Calculated properties

[LAK on r2SCAN geometries] amorphous InGaZnO4 of low density (4.75 g/cm³), Ga atom (bonded to 4 O; 3.72 Å from the defect) at interstitial H (charge +1; as a hydroxyl; nearest metals Ga at 2.4 Å, In at 2.7 Å, Ga at 3.3 Å, Zn at 3.5 Å and Ga at 3.7 Å) (remark: such values missed their lab check; a learned potential made the glass): ⁷¹Ga quadrupole coupling constant (C_Q) = -22.3 MHz